At the r²SCAN level, N on O's site in amorphous In-Ga oxide (In:Ga = 1:5) (at an O site originally bonded to Ga at 1.89 Å, Ga at 1.93 Å, Ga at 2.06 Å, Ga at 2.28 Å) (remark: a learned potential made the glass; not checked against measurements, and a related check on crystals missed; a single hole may be bound too weakly; one site in one model; includes a lasting rearrangement of the glass) shows a donor ionization energy (1+/0) of 1.38 eV and a donor level (1+/0) above Ev of 0.64 eV.
According to rev-vdW-DF2 with HSE06 band edges, I_Te in α-diarsenic tritelluride (on the 4i site with 3 As neighbours at a mean 2.82 Å, with the pure elements as reservoirs) (remark: a lower state may be missing; not checked against measurements) has a ΔHf (EF = E_VBM + Eg/2) of 0.15 eV and an equilibrium charge state for a mid-gap Fermi level of 1 e.